[PBEsol ΔSCF on r²SCAN+rVV10 geometries] hydroxylated α-Al2O3(0001), with 15.3 bridging OH per nm², N atom (in a molecule with no bond to the surface; bonded to 2 C and Ta; N-C 1.44 to 1.45 Å, N-Ta 2.03 Å; one of 4 alike) of intact adsorbed Ta(NMe2)5, coverage 0.73 per nm² (remark: not checked against measurements): N 1s BE shift, ref. N bonded to 2 C and Ta in gaseous Ta(NMe2)5, averaged over 4 such atoms = -0.80 eV
[r²SCAN ΔSCF on r²SCAN+rVV10 geometries] amorphous SiO2 surface at a coverage of 4.1 F atoms per nm², N atom (bonded to 2 H and C, and to Si of the surface) of intact adsorbed BuNH2, at a coverage of 0.69/nm² (remark: not checked against measurements; one small patch, and a learned potential made the glass; the surface is metastable, as it has a lower form): core-level N 1s binding-energy shift (relative to N bonded to 2 H and C in gaseous BuNH2) = 2.54 eV, initial-state part of the N 1s shift (relative to N bonded to 2 H and C in gaseous BuNH2) = 3.84 eV, final-state (screening) part of the N 1s shift (relative to N bonded to 2 H and C in gaseous BuNH2) = -1.30 eV